DFT results

ωB97X-D3(BJ) gives gaseous NCl2Br⁺ (doublet, cation of: bromodichloroamine) a center-to-ligand N-Cl separation of 1.641 Å, a N-Br internuclear distance of 1.808 Å, a Br–N–Cl angle of 120 deg and an angle between two N–Cl bonds of 119 deg.

ωB97X-D3(BJ) gives gaseous NClBr⁻ (triplet, in loosely held pieces, anion of: bromochloronitrogen) a N-Cl internuclear distance of 1.595 Å, a N-Br internuclear distance of 4.780 Å and a Br–N–Cl angle of 0 deg.

ωB97X-D3(BJ) predicts that gaseous NCl2Br (name: bromodichloroamine) has a center-to-ligand N-Cl separation of 1.733 Å, a N-Br internuclear distance of 1.895 Å, a smallest Br–N–Cl bond angle of 108 deg, a largest Br–N–Cl bond angle of 109 deg and an angle between two N–Cl bonds of 108 deg.